Simulation summary

| Crystal | Theory | Remark | Energy of the broken-symmetry singlet relative to the quintet [kJ/mol] |
|---|---|---|---|
| gaseous [MoI4]2 | ωB97M(2)//PBE0-D3(BJ) | a ground state's spin is unsure | 0.5 |